[r²SCAN+rVV10] MgSiO3 in the amorphous state, reaction Mg-O + HCl → Mg-Cl + H-O of one molecule with one Mg-O bond, representative site with a 2.35 Å Mg–O bond, target Mg bound to 6 O, leaving O bound to 1 Si and 3 Mg inclined at 79°, 113° and 126° to the bond, post-reaction (remark: a learned potential made the glass; other bonds change too; the molecule splits at another bond first): QTAIM charge of the attacked Mg center = 1.69 e, Bader charge on the leaving O atom = -1.47 e, Bader charge of the chlorine from the molecule = -0.82 e, transferred-H Bader charge = 0.64 e
[r²SCAN+rVV10] CaMgSi2O6 in the amorphous state, reaction Mg-O + HF → Mg-F + H-O of one molecule with one Mg-O bond, at one 2 Å bond picked for a low transition state, with the attacked Mg bonded to 5 O, and the leaving O to 1 Si, 2 Mg and 1 Ca at angles of 93°, 113° and 118° to the bond, in the product (remark: a learned potential made the glass; other bonds change too; the molecule splits at another bond first; the attacked bond doesn't fully break): QTAIM charge of the attacked Mg center = 1.70 e, Bader charge on the leaving O atom = -1.54 e, Bader charge of the fluorine from the molecule = -0.86 e, transferred-H Bader charge = 0.66 e